tetragonal (P42/nmc) HfO2 with Zr on 25% of the cation sites, with the dopants filling adjacent cation planes in turn, normal to the polar phase's a axis, stress-free, Hf24Zr8O64 cell | HSE06 on r2SCAN+rVV10 geometries (remark: the same calculation in r2SCAN+rVV10 missed its lab check) | energy relative to the polar Pca21 phase 65.5 meV per formula unit
pristine RuAl (110) facet, Cl atom (in Cl3W; bonded to W, and to Ru of the surface) of reacted WCl5 (split into Cl3W (on Al and Ru) and 2 × Cl (on Al and Ru)), coverage 1.00 per nm² | PBEsol ΔSCF on r2SCAN+rVV10 geometries (remark: not checked against measurements; other products may be lower) | core-level Cl 2p3/2 binding-energy shift (relative to Cl bonded to H in gaseous HCl, after adding the adsorbate-free surface's work function) -3.82 eV
the gas-phase dissociative ionization e⁻ + GaMe(SiMe3) → GaMe⁺ + SiMe3 + 2 e⁻ | r2SCAN-D4//ωB97X-D3(BJ) (remark: not checked against measurements) | thermochemical threshold energy at 0 K 9.02 eV
gas-phase abstraction Ru(PhEt)(chd) + H → Ru(cyclo[C(CHCH3)CHCHCHCHCH])(chd) + H2, PhEt: ethylbenzene, chd: 1,3-cyclohexadiene | ωB97X-D3(BJ) | C-H distance (reacting bond in the first reactant) 1.10 Å | C-H Mayer bond order (reacting bond in the first reactant) 0.94 | Hirshfeld charge on the Ru in the first reactant 0.32 e | Hirshfeld charge on the C at the reaction site in the first reactant -0.07 e
amorphous Si3N4 with surface densities of 4.3 NH2 and 4.3 NH per nm², (cyclopentadienyl)tris(dimethylamido)hafnium adsorbed on a full inhibitor layer of 2,2,6,6-tetramethyl-3,5-heptanedione (enol) (bound by Hthd + NH2* → C11H19O2* + NH3; 1.7 per nm²), less one molecule per cell,, 1.16 nm² cell | transition-state theory on HSE06-D3(BJ)//r2SCAN+rVV10 (remark: not checked against measurements; one patch of a glass that a learned potential made; the reference layer relaxed to a lower form; the slab has a lower form; with estimated vibrations) | Arrhenius activation energy of molecular desorption (250 °C) 0.87 eV | log10 of the rate constant of molecular desorption in s⁻¹ (150 °C) 8.7 | log10 of the rate constant of molecular desorption in s⁻¹ (250 °C) 10.7 | log10 of the rate constant of molecular desorption in s⁻¹ (350 °C) 12.0
single Cu adatom on Mo(110) with 0.25 ML Ti substituted into the top layer | transition-state theory on r2SCAN+rVV10 (remark: not checked against measurements; the added element's arrangement is assumed) | rate per path of hopping in the easiest direction (25 °C) 190000 s⁻¹ | rate per path of hopping in the easiest direction (100 °C) 4.9e+06 s⁻¹ | rate per path of hopping in the easiest direction (250 °C) 2e+08 s⁻¹ | rate per path of hopping in the easiest direction (400 °C) 1.5e+09 s⁻¹
freestanding (110)-oriented cubic Fm-3m ZrO2 thin film with a thickness of 8 cation layers, with 2 H2O taken up on each face per 36 Å² cell | r2SCAN on r2SCAN+rVV10 geometries (remark: the same calculation in r2SCAN+rVV10 missed its lab check; the film left that phase as it relaxed, and what it became depends on the search; rough, as the bare film leaves this phase) | energy change from the bare film (per H2O taken up, negative if favorable) -1.726 eV
clean (0001) facet of Ru, reaction Ru(tmm)(CO)3 → Ru(tmm)(CO)2* + CO* (Ru(tmm)(CO)3 = tricarbonyl(trimethylenemethane)ruthenium) at a full inhibitor layer of thiophene (bound by thiophene → C4H4S*; 2.5 per nm²), 1.57 nm² cell | optB88-vdW//r2SCAN+rVV10 (remark: not checked against measurements) | reaction energy (from the separated reactants to the adsorbed products) -1.50 eV
Hf on Ta's site in amorphous TaN, mean over sites | RPBE on r2SCAN geometries (remark: not checked against measurements; a learned potential made the glass) | substitution energy (against bulk Hf and bulk Ta) -0.90 eV
amorphous HfO2 with 6.7 OH per nm², reaction O-H* + Hf(OtBu)4 → O-Hf(OtBu)3* + tBuOH (Hf(OtBu)4 = tetrakis(tert-butoxo)hafnium) at a full inhibitor layer of butylphosphonic acid (bound by BuPO3H2 + OH* → PC4H10O3* + H2O; 3.3 per nm²), less one molecule per cell,, 1.19 nm² cell, gas at 10 Pa | transition-state theory on ωB97M-V//r2SCAN+rVV10 (remark: not checked against measurements; a surface atom is drawn up, over an unknown barrier; an unconfirmed saddle; one patch of a glass that a learned potential made; with estimated vibrations) | log10 of the reverse rate constant in s⁻¹ (250 °C) 11.3 | log10 of the reaction probability per collision (250 °C) -4.8
amorphous 3:1:2 indium-gallium-zinc oxide, In atom (bonded to 5 O at 2.06 to 2.30 Å), defect-free, quenched sample 3 | r2SCAN with semicore states (remark: such values missed their lab check, which had only other elements; a learned potential made the glass) | quadrupole coupling C_Q of ¹¹⁵In 183 MHz
aqueous conversion of [HfF3(OH)(H2O)2] (octahedral, singlet) to [HfF3(OH)(H2O)4] (dodecahedral, singlet), balanced by liquid water | PBE0-D3(BJ)/SMD//B3LYP-D4 with no outer waters (remark: not checked against measurements) | standard Gibbs energy change at 25 °C 48.0 kJ/mol
vacancy-compensated Ca-doped Pca2₁ HfO2, Ca on 3.12% of cation sites and vacancies on 1.56% of O sites, (111) film at -2% biaxial strain, one quasi-random Hf31CaO63 cell, uniform polarization reversal through the tetragonal structure | r2SCAN+rVV10 (remark: the tetragonal structure is no minimum here, so the path may pass by others) | volume per cation site (at the transition state) 33.02 Å³ | calculated band gap (at the transition state) 4.3 eV
Si, Al at a substitutional site neighboring Fe at an interstitial site, charge +1, spin 2, about Cs symmetry, nucleus: Al with 4 Si at 2.37 to 2.51 Å and 1 Fe at 2.45 Å, part of the defect, 2.45 Å from the atom with the most spin | HSE06 hybrid DFT | quadrupole coupling eQVzz/h of ²⁷Al -14.9 MHz | field-gradient asymmetry η 0.43 | net spin on the atom (in its Voronoi cell) 0.080 electrons | net s spin on the atom (in its PAW sphere) -0.002 electrons | net p spin on the atom (in its PAW sphere) 0.024 electrons | net d spin on the atom (in its PAW sphere) 0.002 electrons
Rh self-diffusion along the coincidence interface of Rh(111) with Ta-terminated WC-type TaN(0001), matched at 16:13 surface cells, rotated by 13.9°, TaN strained by 1.5% and 1.5% | DFT (PBEsol) (remark: the same calculation in r2SCAN missed its lab check; an idealized interface) | formation energy of the Rh vacancy 1.40 eV | formation energy of the Rh self-interstitial 4.99 eV
zinc-blende BP (space group F-43m), interstitial Cu, charge +1, no free-carrier scattering | r2SCAN + T-matrix and Boltzmann transport (remark: this method missed its lab check on dopants that give free carriers) | threshold defect concentration (lowering the lattice thermal conductivity at 300 K by 10%) 1.7e+18 cm⁻³ | threshold defect concentration (lowering the lattice thermal conductivity at 300 K by 50%) 5.4e+19 cm⁻³